Calculated properties

Crystal & Case & Theory & Remark & k_ion (Maxwellian electrons, kBT = 2 eV) [m³/s] & k_ion (Maxwellian electrons, kBT = 3 eV) [m³/s] & k_ion (Maxwellian electrons, kBT = 5 eV) [m³/s] & k_ion (Maxwellian electrons, kBT = 10 eV) [m³/s] \\
\hline
gaseous MoCl4(thf)2 & name: tetrachlorobis(tetrahydrofuran)molybdenum & binary-encounter-Bethe (BEB) theory on G0W0 levels//ωB97X-D3(BJ) & not checked against measurements & 1.5e-15 & 1.1e-14 & 6.9e-14 & 3.4e-13 \\
gaseous ZrCl4 & name: zirconium tetrachloride & binary-encounter-Bethe (BEB) theory on G0W0 levels//ωB97X-D3(BJ) & not checked against measurements & 2.5e-16 & 2.7e-15 & 2.1e-14 & 1.2e-13 \\